First-principles data

[r2SCAN] tetragonal TaTi2Ge(110) surface in P4/mmm, thickness t = 9.4 Å: calculated band gap = 0.0 eV
[rev-vdW-DF2] tetragonal RuCoYGe2(100) surface in I-4m2, thickness t = 6.1 Å: calculated band gap = 0.0 eV
[PBEsol] La5P4Sb in C2/m, (100) surface, 6.2 Å film: calculated band gap = 0.0 eV
[HISS] tetragonal Sn4PbS5(100) surface in I4, thickness t = 18.3 Å (remark: doubtful: the cells may differ in a second way, such as a distortion that only some of them made, so their differences needn't come from the stated change): calculated band gap = 1.6 eV
[vdW-DF-cx] tetragonal Li4Rb4SeSTe2 in I4mm: calculated band gap = 2.4 eV
[HSE06] orthorhombic Ir5Ta(010) surface in Cmmm, thickness t = 11.6 Å: calculated band gap = 0.0 eV
[HSE06] Hf4IrAs in P4/mcc: calculated band gap = 0.0 eV
[HSE06] monoclinic BiIn2Se in C2/m: calculated band gap = 0.0 eV
[PBEsol+DMFT] rhombohedral Ni4Co in R-3m: calculated band gap = 0.0 eV
[HSE06] TiCrAlC in P-6m2, (11-20) surface, 5.8 Å film: calculated band gap = 0.0 eV
[BEEF-vdW] monoclinic CdNaRbO2(001) surface in C2/c, thickness t = 9.6 Å: calculated band gap = 1.2 eV
[PBEsol] monoclinic Pb2RuNaO6(001) surface in P2_1/c, thickness t = 8.1 Å: calculated band gap = 0.0 eV
[r2SCAN+D3(BJ)] monoclinic ZrBrCl in P2_1/m: calculated band gap = 0.4 eV
[HSE06] orthorhombic AlIr2Pt3 in Cmmm: calculated band gap = 0.0 eV
[HSE06] rock-salt YS in Fm-3m: calculated band gap = 0.0 eV [measured: band gap = 0 eV (a metal, no gap)]
[LAK] BaTeO4 in P21/c, (001) surface, 20.3 Å film: calculated band gap = 3.3 eV